At the r2SCAN level, CaSn4Sr in F-43m shows a bulk modulus of 42 GPa.

According to r2SCAN, Ca3In12Mg in P4/mmm has a bulk modulus of 42 GPa.

According to r2SCAN, AgPd6Zn in C2/m has a bulk modulus of 165 GPa.

According to r2SCAN+rVV10, Hf4LaSe8 in R-3m has a bulk modulus of 54 GPa.

According to r2SCAN, BaIn6La5 in P2/m has a bulk modulus of 40 GPa.

According to r2SCAN, MgCu2Au in Pmmn has a bulk modulus of 116 GPa.

At the r2SCAN level, Mg3Si3Sr in Cmcm shows a bulk modulus of 57 GPa.

At the r2SCAN level, GeNiV6 in Pm-3 shows a bulk modulus of 200 GPa.

According to r2SCAN, AlGa6La in P4/mmm has a bulk modulus of 71 GPa.

According to r2SCAN, BPt2Rh4Zr2 in I4/mmm has a bulk modulus of 239 GPa.

At the r2SCAN level, GaPd3 in P4/mbm shows a bulk modulus of 168 GPa.

At the r2SCAN level, AuIr2Zn4 in Cmmm shows a bulk modulus of 167 GPa.